{"formula": "Mg6Ga10Al", "sg": "P-31m", "xc": "r²SCAN", "CIE 1976 lightness": 94, "CIELAB a*": 0.00, "b*": 0.00, "C*ab": 1}
{"formula": "Cr2ZrTaO8", "sg": "Cmmm", "xc": "r2SCAN+U", "CIE 1976 lightness": 46, "CIELAB a*": -1, "b*": -6, "C*ab": 6}
{"formula": "Li6PaO6", "sg": "R-3m", "xc": "r²SCAN", "CIE 1976 lightness": 28, "CIELAB a*": 6, "b*": -10, "C*ab": 12}
{"formula": "Mg2GaAs", "sg": "Cm", "xc": "r²SCAN", "CIE 1976 lightness": 71, "CIELAB a*": 4, "b*": 0.00, "C*ab": 4}
{"formula": "CuTi6N4", "sg": "Cmcm", "xc": "r²SCAN", "CIE 1976 lightness": 77, "CIELAB a*": 3, "b*": 3, "C*ab": 4}
{"formula": "CaRh2", "sg": "Fd-3m", "xc": "r²SCAN", "CIE 1976 lightness": 86, "CIELAB a*": 1, "b*": 6, "C*ab": 6}
{"formula": "Sc4Pd5Pt4", "sg": "I4/m", "xc": "r²SCAN", "CIE 1976 lightness": 77, "CIELAB a*": 4, "b*": -2, "C*ab": 4}
{"formula": "Ba2Sr3InGa5", "sg": "P-6m2", "xc": "r²SCAN", "CIE 1976 lightness": 76, "CIELAB a*": -3, "b*": 3, "C*ab": 4}
{"formula": "Mg4AgGa", "sg": "C2/m", "xc": "r²SCAN", "CIE 1976 lightness": 93, "CIELAB a*": 1, "b*": -1, "C*ab": 1}
{"formula": "Zr6CoSi2", "sg": "P-62m", "xc": "r²SCAN", "CIE 1976 lightness": 78, "CIELAB a*": -2, "b*": 3, "C*ab": 4}
{"formula": "Pd6CuIn5", "sg": "Immm", "xc": "r²SCAN", "CIE 1976 lightness": 74, "CIELAB a*": 14, "b*": 12, "C*ab": 18}
{"formula": "NaZn13", "sg": "Fm-3c", "xc": "r²SCAN", "CIE 1976 lightness": 87, "CIELAB a*": 1, "b*": -1, "C*ab": 2}